Computed values

Calculations on a V_O–Cl complex near the interface of Al2O3 with As-terminated In0.5Ga0.5As(001) (located 1.0 Å into the amorphous Al2O3 film from interface 1, the upper As-terminated (001) In0.5Ga0.5As surface) with HISS (remark: one site in one model; the glass itself may hold the carrier; the defect moves or rebonds away from this site; includes a wider rearrangement of the stack; the same calculation in HSE06 missed its lab check) yield a +1/-1 CTL relative to the In0.5Ga0.5As VBM of 0.76 eV.